Calculated properties

compound & symmetry & functional & result \\
\hline
MnCu₄ & I4/m, No. 87 & r²SCAN & electrons per atom (filled shells, Mn 3d) 5.6; band centre from the Fermi level (filled shells, Mn 3d) -3.12 eV; electrons per atom (filled shells, Cu 3d) 9.8; band centre from the Fermi level (filled shells, Cu 3d) -3.17 eV \\
AuRhSe₂ & R-3m, No. 166 & r²SCAN & electrons per atom (filled shells, Au 5d) 9.6; band centre from the valence band top (filled shells, Au 5d) -3.24 eV; electrons per atom (filled shells, Rh 4d) 8.0; band centre from the valence band top (filled shells, Rh 4d) -2.63 eV; electrons per atom (filled shells, Se 4p) 4.4; band centre from the valence band top (filled shells, Se 4p) -3.76 eV \\
C₄H₁₀ClF₂N & P2₁/c, No. 14 & r²SCAN+rVV10 & electrons per atom (filled shells, Cl 3p) 5.7; band centre from the valence band top (filled shells, Cl 3p) -0.21 eV; electrons per atom (filled shells, F 2p) 5.3; band centre from the valence band top (filled shells, F 2p) -4.30 eV \\
Rb2Ni3S4 & Fmmm & r²SCAN & electrons per atom (filled shells, Rb 4p) 6.0; band centre from the valence band top (filled shells, Rb 4p) -11.56 eV; electrons per atom (filled shells, Ni 3d) 8.7; band centre from the valence band top (filled shells, Ni 3d) -1.54 eV; electrons per atom (filled shells, S 3p) 4.8; band centre from the valence band top (filled shells, S 3p) -3.69 eV \\
Y3Cu11 & Immm & r²SCAN & electrons per atom (filled shells, Y 4d) 2.3; band centre from the Fermi level (filled shells, Y 4d) -2.65 eV; electrons per atom (filled shells, Cu 3d) 9.7; band centre from the Fermi level (filled shells, Cu 3d) -3.18 eV \\
NaSr₂LaSe₄ & P2/m, No. 10 & r²SCAN+rVV10 & electrons per atom (filled shells, La 5d) 1.8; electrons per atom (filled shells, La 4f) 0.2; band centre from the valence band top (filled shells, La 4f) -0.99 eV; electrons per atom (filled shells, Se 4p) 5.2; band centre from the valence band top (filled shells, Se 4p) -1.34 eV \\
CaLaBiFeO6 & Pc & r²SCAN+U & electrons per atom (filled shells, Bi 6p) 1.2; band centre from the Fermi level (filled shells, Bi 6p) -5.10 eV; electrons per atom (filled shells, Fe 3d) 5.7; band centre from the Fermi level (filled shells, Fe 3d) -6.46 eV; electrons per atom (filled shells, O 2p) 5.0; band centre from the Fermi level (filled shells, O 2p) -3.29 eV \\
Sr₈RhAgAu₂ & P2/m, No. 10 & r²SCAN & electrons per atom (filled shells, Rh 4d) 9.2; band centre from the Fermi level (filled shells, Rh 4d) -1.62 eV; electrons per atom (filled shells, Ag 4d) 9.9; band centre from the Fermi level (filled shells, Ag 4d) -5.20 eV; electrons per atom (filled shells, Au 5d) 9.9; band centre from the Fermi level (filled shells, Au 5d) -4.83 eV \\
NbMo2Ge6 & C222 & r²SCAN & electrons per atom (filled shells, Nb 4d) 4.6; band centre from the Fermi level (filled shells, Nb 4d) -2.84 eV; electrons per atom (filled shells, Mo 4d) 5.5; band centre from the Fermi level (filled shells, Mo 4d) -2.78 eV; electrons per atom (filled shells, Ge 4s) 1.3; band centre from the Fermi level (filled shells, Ge 4s) -9.22 eV \\
Ni2VSn & C2/m & r²SCAN & electrons per atom (filled shells, Sn 5p) 3.3; band centre from the Fermi level (filled shells, Sn 5p) -4.41 eV \\
MoN₂F₅ & Immm, No. 71 & r²SCAN+U+rVV10 & electrons per atom (filled shells, Mo 4d) 3.1; band centre from the valence band top (filled shells, Mo 4d) -5.13 eV; electrons per atom (filled shells, N 2p) 3.0; band centre from the valence band top (filled shells, N 2p) -4.08 eV; electrons per atom (filled shells, F 2p) 5.4; band centre from the valence band top (filled shells, F 2p) -4.14 eV \\
Cu₂Al & Cmcm, No. 63 & r²SCAN & electrons per atom (filled shells, Cu 3d) 9.7; band centre from the Fermi level (filled shells, Cu 3d) -3.69 eV; electrons per atom (filled shells, Al 3p) 2.7; band centre from the Fermi level (filled shells, Al 3p) -4.25 eV \\
Ba₂CaWO₆ & I4/m, No. 87 & r²SCAN & electrons per atom (filled shells, Ba 5p) 5.9; band centre from the valence band top (filled shells, Ba 5p) -10.64 eV; electrons per atom (filled shells, W 5d) 3.1; band centre from the valence band top (filled shells, W 5d) -3.78 eV; electrons per atom (filled shells, O 2p) 5.1; band centre from the valence band top (filled shells, O 2p) -1.75 eV \\
SrCoF6 & C2/m & r²SCAN+U & electrons per atom (filled shells, Co 3d) 6.7; band centre from the valence band top (filled shells, Co 3d) -3.57 eV; electrons per atom (filled shells, F 2p) 5.6; band centre from the valence band top (filled shells, F 2p) -2.21 eV \\
Sr₂AuIn₇ & P-4m2, No. 115 & r²SCAN & electrons per atom (filled shells, Au 5d) 9.7; band centre from the Fermi level (filled shells, Au 5d) -4.51 eV; electrons per atom (filled shells, In 5s) 1.1; band centre from the Fermi level (filled shells, In 5s) -5.89 eV; electrons per atom (filled shells, In 5p) 2.3; band centre from the Fermi level (filled shells, In 5p) -2.96 eV \\
Sc₄GaO & Cmcm, No. 63 & r²SCAN & electrons per atom (filled shells, O 2p) 4.9; band centre from the Fermi level (filled shells, O 2p) -6.99 eV \\
CsRb₃Tl₂Br₆ & C2/m, No. 12 & r²SCAN+rVV10 & electrons per atom (filled shells, Tl 6p) 0.8; electrons per atom (filled shells, Br 4p) 5.7; band centre from the valence band top (filled shells, Br 4p) -1.03 eV \\
CaMg₅(CO₃)(PO₄)₃(OH) & P-1, No. 2 & r²SCAN+rVV10 & electrons per atom (filled shells, O 2p) 5.2; band centre from the valence band top (filled shells, O 2p) -2.81 eV \\
CuNi₂O₄ & Fd-3m, No. 227 & r²SCAN+U & electrons per atom (filled shells, Cu 3d) 9.2; band centre from the Fermi level (filled shells, Cu 3d) -2.60 eV; electrons per atom (filled shells, Ni 3d) 8.1; band centre from the Fermi level (filled shells, Ni 3d) -3.66 eV; electrons per atom (filled shells, O 2p) 5.0; band centre from the Fermi level (filled shells, O 2p) -4.22 eV \\
La2Rh4PtSn3 & P-4m2 & r²SCAN & electrons per atom (filled shells, La 5d) 2.0; band centre from the Fermi level (filled shells, La 5d) -2.49 eV; electrons per atom (filled shells, La 4f) 0.2; band centre from the Fermi level (filled shells, La 4f) -1.74 eV; electrons per atom (filled shells, Rh 4d) 8.4; band centre from the Fermi level (filled shells, Rh 4d) -2.33 eV \\
Ba2InSbO & P21/m & r²SCAN+rVV10 & electrons per atom (filled shells, Sb 5s) 1.7; band centre from the valence band top (filled shells, Sb 5s) -8.98 eV; electrons per atom (filled shells, Sb 5p) 4.3; band centre from the valence band top (filled shells, Sb 5p) -1.94 eV; electrons per atom (filled shells, O 2p) 5.1; band centre from the valence band top (filled shells, O 2p) -3.63 eV \\
NaInPaCl₆ & P-31c, No. 163 & r²SCAN+rVV10 & electrons per atom (filled shells, In 5s) 1.9; band centre from the valence band top (filled shells, In 5s) -3.14 eV; electrons per atom (filled shells, In 5p) 0.7; electrons per atom (filled shells, Pa 6d) 2.1; electrons per atom (filled shells, Pa 5f) 1.8; band centre from the valence band top (filled shells, Pa 5f) -1.56 eV \\
ZnScVO₄ & C2/m, No. 12 & r²SCAN+U & electrons per atom (filled shells, O 2p) 5.1; band centre from the valence band top (filled shells, O 2p) -4.16 eV \\
Mg2Co2Ga & P4/mbm & r²SCAN & electrons per atom (filled shells, Co 3d) 8.0; band centre from the Fermi level (filled shells, Co 3d) -1.83 eV; electrons per atom (filled shells, Ga 4s) 1.5; band centre from the Fermi level (filled shells, Ga 4s) -6.67 eV; electrons per atom (filled shells, Ga 4p) 3.0; band centre from the Fermi level (filled shells, Ga 4p) -2.95 eV \\
Sn2Se3S & P-1 & r²SCAN+rVV10 & electrons per atom (filled shells, Sn 5s) 1.2; band centre from the valence band top (filled shells, Sn 5s) -7.48 eV; electrons per atom (filled shells, Sn 5p) 2.1; electrons per atom (filled shells, Se 4p) 4.4; band centre from the valence band top (filled shells, Se 4p) -1.91 eV; electrons per atom (filled shells, S 3p) 4.6 \\
Y₃ZnAl₂ & P4/mmm, No. 123 & r²SCAN & electrons per atom (filled shells, Y 4d) 2.3; band centre from the Fermi level (filled shells, Y 4d) -1.90 eV; electrons per atom (filled shells, Zn 3d) 9.9; band centre from the Fermi level (filled shells, Zn 3d) -7.25 eV; electrons per atom (filled shells, Al 3p) 2.3; band centre from the Fermi level (filled shells, Al 3p) -2.03 eV \\
Ba₃CeVS₆ & R-3c, No. 167 & r²SCAN+rVV10 & electrons per atom (filled shells, Ba 5p) 6.0; band centre from the valence band top (filled shells, Ba 5p) -12.94 eV; electrons per atom (filled shells, Ce 5d) 2.2; electrons per atom (filled shells, Ce 4f) 1.0; band centre from the valence band top (filled shells, Ce 4f) -1.27 eV; electrons per atom (filled shells, V 3d) 3.7 \\
Y₅ScRh₆ & Cmmm, No. 65 & r²SCAN & electrons per atom (filled shells, Y 4d) 2.0; band centre from the Fermi level (filled shells, Y 4d) -2.62 eV; electrons per atom (filled shells, Sc 3d) 1.6; band centre from the Fermi level (filled shells, Sc 3d) -2.41 eV; electrons per atom (filled shells, Rh 4d) 8.4; band centre from the Fermi level (filled shells, Rh 4d) -2.56 eV \\
Sr₂Rh₁₂P₇ & P-3, No. 147 & r²SCAN & electrons per atom (filled shells, Rh 4d) 8.2; band centre from the Fermi level (filled shells, Rh 4d) -3.17 eV; electrons per atom (filled shells, P 3p) 3.5; band centre from the Fermi level (filled shells, P 3p) -5.37 eV \\
La₂MnGe₃ & Pmm2, No. 25 & r²SCAN & electrons per atom (filled shells, Ge 4s) 1.4; band centre from the Fermi level (filled shells, Ge 4s) -8.89 eV; electrons per atom (filled shells, Ge 4p) 2.9; band centre from the Fermi level (filled shells, Ge 4p) -2.92 eV \\
CsAgSnBr₄ & P2₁/m, No. 11 & r²SCAN+rVV10 & electrons per atom (filled shells, Cs 5p) 6.0; band centre from the valence band top (filled shells, Cs 5p) -7.09 eV; electrons per atom (filled shells, Ag 4d) 9.9; band centre from the valence band top (filled shells, Ag 4d) -2.20 eV; electrons per atom (filled shells, Sn 5s) 1.9; band centre from the valence band top (filled shells, Sn 5s) -4.97 eV \\
CsReBr6 & C2/c & r²SCAN+rVV10 & electrons per atom (filled shells, Cs 5p) 6.0; band centre from the Fermi level (filled shells, Cs 5p) -7.12 eV; electrons per atom (filled shells, Re 5d) 5.1; band centre from the Fermi level (filled shells, Re 5d) -3.34 eV; electrons per atom (filled shells, Br 4p) 5.3; band centre from the Fermi level (filled shells, Br 4p) -2.25 eV \\